{"compound": "N diffusion along the coincidence interface of Ru(0001) with O-terminated α-quartz SiO2(0001)", "system": "13:4 surface unit cells, twist angle 13.9°, in-plane strain in SiO2 of -0.9% and -0.9%", "method": "RPBE", "remark": "the same calculation in r2SCAN missed its lab check; an idealized interface; some host atoms leave their sites in the lowest form", "interstitial N migration energy along [2-1-10] [eV]": 2.04, "interstitial N migration energy along [01-10] [eV]": 2.04}
{"compound": "N diffusion along the coincidence interface of Ru(0001) with TiN(001)", "system": "16:11 surface unit cells, twist angle 4.3°, in-plane strain in TiN of 3.1% and -0.2%", "method": "GGA-PBEsol", "remark": "the same calculation in r2SCAN missed its lab check; an idealized interface", "interstitial N migration energy along [2-1-10] [eV]": 1.37, "interstitial N migration energy along [01-10] [eV]": 1.37}